Simulation summary

According to r2SCAN ΔSCF on r2SCAN+rVV10 geometries, a Cl atom (bonded to Mo; accepting an H bond from O; one of 2 alike) of intact adsorbed MoCl5 on α-cristobalite SiO2(101) with 2.4 OSiMe3 and 2.4 OH per nm² (coverage 0.61 per nm²) (remark: its lab check passed, but had no case like this; one of several forms of this termination) has a Cl 2p3/2 BE (vs. E_vac of the adsorbate-free surface, one-point calibration to experiment) of 203.72 eV.
At the HSE06 ΔSCF on r2SCAN+rVV10 geometries level, a Cl atom (bonded to Si; one of 2 alike) of intact adsorbed SiCl4 on hydroxylated anatase TiO₂(001) surface (4.7 terminal OH/nm²) (0.78 nm⁻² coverage) (remark: its lab check passed, but had no case like this; the real surface's full reconstruction is left out) shows a Cl 2p3/2 BE (vs. E_vac of the adsorbate-free surface, one-point calibration to experiment) of 205.12 eV.
According to HSE06 ΔSCF on r2SCAN+rVV10 geometries, a Cl atom (bonded to Ta) of intact adsorbed TaCl5 on hydroxylated monoclinic ZrO₂(1̄11) surface (4.5 bridging OH/nm²) (0.75 nm⁻² coverage) (remark: its lab check passed, but had no case like this; a bond of the surface opens) has a Cl 2p3/2 BE (vs. E_vac of the adsorbate-free surface, one-point calibration to experiment) of 202.95 eV.
At the r2SCAN ΔSCF on r2SCAN+rVV10 geometries level, a Cl atom (in BCl2; bonded to B) of reacted BCl3 (split into BCl2 (on Al and O) and Cl (on Al)) on bare non-crystalline Al₂O₃ (0.90 nm⁻² coverage) (remark: its lab check passed, but had no case like this; one small patch, and a learned potential made the glass; other products may be lower) shows a Cl 2p3/2 BE (vs. E_vac of the adsorbate-free surface, one-point calibration to experiment) of 205.20 eV.
According to PBEsol ΔSCF on r2SCAN+rVV10 geometries, a Cl atom (bonded to Si, and to Hf of the surface) of intact adsorbed SiCl4 on amorphous HfO2 with 6.7 F per nm² (coverage 0.84 per nm²) (remark: its lab check passed, but had no case like this; one small patch, and a learned potential made the glass; the surface is metastable, as it has a lower form; at best metastable, as a reacted form is lower) has a Cl 2p3/2 BE (vs. E_vac of the adsorbate-free surface, one-point calibration to experiment) of 206.54 eV.
According to r2SCAN ΔSCF on r2SCAN+rVV10 geometries, a Cl atom (bonded to 2 Cu of the surface) of the adsorbed product of the step MoCl5 → MoCl4* + Cl* on Cu(110) (clean surface) (0.93 nm⁻² coverage) (remark: its lab check passed, but had no case like this; the product may have lower forms) has a binding energy of the Cl 2p3/2 photoemission line (zero at the Fermi level, calibrated using one measured line) of 198.02 eV.
At the PBEsol ΔSCF on r2SCAN+rVV10 geometries level, a Cl atom (bonded to Ti, and to Ga of the surface; one of 2 alike) of intact adsorbed TiCl4 on pristine GaAs(110) (0.74 nm⁻² coverage) (remark: its lab check passed, but had no case like this) shows a Cl 2p3/2 BE (vs. E_vac of the adsorbate-free surface, one-point calibration to experiment) of 203.71 eV.